First-principles data

compound & symmetry & functional & remark & MnCoAl2–MnCoIn2 mixing energy (P4/mmm endmembers as reference) [meV/atom] \\
\hline
MnCoAlIn & #74 & DFT-PBEsol & doubtful: it includes the strain energy of another functional's geometry & 100.3 \\